Computed values

- NbWTa2C2 [Pm, No. 6]: PBEsol+DMFT max. long-lived d moment (PM state) 0.000 Bohr magnetons, maximum short-time (τ = 0) d-shell moment 1.682 Bohr magnetons, effective mass enhancement 1.020
- HfSn2Se6 [C2/m]: r²SCAN+rVV10 calculated band gap 0.36 eV
- Ga6Si5 [R-3c]: PBEsol (remark: doubtful: the gap is so narrow that the bands may be inverted) hole effective mass (harmonic mean over directions) 0.188 m_e
- NaBeBi [P63/mmc]: BEEF-vdW cell volume per atom 25.5 Å^3/atom
- ordered Zn0.5Cd0.5Se0.25S0.5Te0.25 [Cm, No. 8]: r²SCAN+D3(BJ)-ATM cell volume per atom 25.1 Å^3/atom
- TaLa2NaS6 [P21/c, No. 14]: r²SCAN+D3(BJ)-ATM hole effective mass (harmonic mean over directions) 0.617 m_e
- YLiTe2 [I41/amd, No. 141]: LDA B0 45 GPa
- Pt2PdCoN [P4/mmm, No. 123]: PBEsol calculated band gap 0.00 eV
- Zr2N2Te [P63/mmc, No. 194], -1% biaxial strain in the (0001) plane: HSE06 density of states N(E) averaged over approximately EF ± 0.2 eV 0.065 states/eV per atom, E_strain 3.116 meV per atom, average of the two in-plane principal stresses (tension taken as positive) -3.072 GPa
- InGaAl3As5 [Imm2]: DD-r²SCANH calculated band gap 2.01 eV
- GaAl3BAs5 [R3m], -1.5% biaxial strain in the (0001) plane: HSE06 length of lattice vector a 3.840 Å, c-axis length 48.41 Å, D_calc 4.320 g/cm^3, mean nearest-neighbour (NN) spacing 2.321 Å, minimum distance from Ga to its nearest neighbors 2.393 Å, maximum first-shell bond length around gallium 2.438 Å
- Ba2TlAlO5 [Imma]: r2SCAN D_calc 6.727 g/cm^3, mean nearest-neighbour (NN) spacing 2.096 Å, length of lattice vector a 5.897 Å, b 15.64 Å, c-axis length 6.272 Å, average distance from the Tl site to its 6 nearest neighbors 2.262 Å